rVV10 predicts that a nanosheet of HfTa2Te6 (space group C2/m) (1 layer) has an energy of formation of -0.28 eV per atom.
MS2 gives IrSF (space group P3m1) (remark: doubtful: it includes the strain energy of another functional's geometry) an energy of formation of -0.66 eV per atom.
HSE06 hybrid DFT gives ordered Ba2Si0.5Ge0.5O4 (space group Pm) an energy of formation of -2.81 eV per atom.
DFT (PBEsol) gives MgCu2O3 (space group Pmmn) an energy of formation of -1.27 eV per atom.
vdW-DF3-opt2 gives Sr2Pb4Te3Se3 (space group C2/m) (remark: doubtful: it includes the strain energy of another functional's geometry) an energy of formation of -0.94 eV per atom.
DFT (PBEsol) gives ordered Cd0.375Hg0.125Mg0.5S0.25Se0.75 (space group Cm) an energy of formation of -0.86 eV per atom.
HSE06 hybrid DFT gives RbLiSnBr3Cl3 (space group P1) an energy of formation of -1.38 eV per atom.
r2SCAN meta-GGA predicts that ordered BaPbTa1.5Nb0.5O6 (space group I4mm) has an energy of formation of -2.71 eV per atom.
SCAN+rVV10 predicts that Cu2GeSe2Te (space group Imm2) (remark: doubtful: it includes the strain energy of another functional's geometry) has an energy of formation of -0.19 eV per atom.
MS1 gives GeScGaTe4 (space group I-4) an energy of formation of -0.40 eV per atom.
DFT (PBEsol) predicts that nine-layer rhombohedral BaRuO3 has an energy of formation of -1.95 eV per atom.
HSE06 hybrid DFT gives ordered Mg0.6Hg0.4Se0.1S0.1Te0.8 (space group Pm) an energy of formation of -0.76 eV per atom.
SevenNet-l3i5 (machine-learned potential) predicts that TiO2-B has an energy of formation of -3.06 eV per atom. In the lab, TiO2 (phase not stated) shows a formation enthalpy of -218 kcal/mol, or -3.151 eV/atom (298 K).
r2SCAN meta-GGA predicts that MgIn2SnO6 (space group R3) has an energy of formation of -2.10 eV per atom.
rMS-RPBEl gives Pd2AgAuSb8 (space group I4/mmm) an energy of formation of -0.15 eV per atom.
r2SCAN+SOC predicts that Ca5Ag (space group P4/mmm) (remark: doubtful: it includes the strain energy of another functional's geometry) has an energy of formation of -0.09 eV per atom.
r2SCAN+SOC gives CaZn2GaSi (space group I-4m2) an energy of formation of -0.30 eV per atom.
BEEF-vdW predicts that In6GaP3Sb4 (space group Cm) (remark: doubtful: it includes the strain energy of another functional's geometry) has an energy of formation of -0.10 eV per atom.
HSE06 hybrid DFT predicts that Co2Ag3Cu (space group P3m1) (remark: doubtful: it includes the strain energy of another functional's geometry) has an energy of formation of 0.24 eV per atom.
HSE06 hybrid DFT predicts that La3Pd4Ga4 (space group Immm) has an energy of formation of -0.95 eV per atom.
MS2 gives Si4GeSn3 (space group P3m1) (remark: doubtful: it includes the strain energy of another functional's geometry) an energy of formation of 0.18 eV per atom.
HSE06 hybrid DFT predicts that NbTi5C6 (space group C2/m) (remark: doubtful: it includes the strain energy of another functional's geometry) has an energy of formation of -1.00 eV per atom.
DFT (PBEsol) predicts that Pb4Sn4S2TeSe5 (space group Pm) has an energy of formation of -0.47 eV per atom.
r2SCAN+D3(BJ) predicts that Ti2TaSi6 (space group C222) has an energy of formation of -0.58 eV per atom.
rev-vdW-DF2 predicts that Sc2PdCuAl4 (space group Amm2) (remark: doubtful: it includes the strain energy of another functional's geometry) has an energy of formation of -0.64 eV per atom.
BEEF-vdW predicts that ordered Zr2.5Ti0.5Sn (space group Pm) has an energy of formation of -0.30 eV per atom.
SevenNet-0+D3(BJ) (machine-learned potential) predicts that CdSbO2F (space group P2_1/m) has an energy of formation of -1.61 eV per atom.
rVV10 predicts that a nanosheet of YHSe2 (space group P2_1/m) (1 layer) has an energy of formation of -1.09 eV per atom.
PET-OMat-S (machine-learned potential) gives Sc6TeS4 (space group C2/m) an energy of formation of -1.53 eV per atom.
HSE06 hybrid DFT predicts that Zr3Co4Ge4 (space group Immm) has an energy of formation of -0.48 eV per atom.
rVV10 predicts that Mg3Sn5O8 (space group P4mm) has an energy of formation of -1.80 eV per atom.
rev-vdW-DF2 gives Ti5Ru4Pd (space group P4/mmm) (remark: doubtful: it includes the strain energy of another functional's geometry) an energy of formation of -0.69 eV per atom.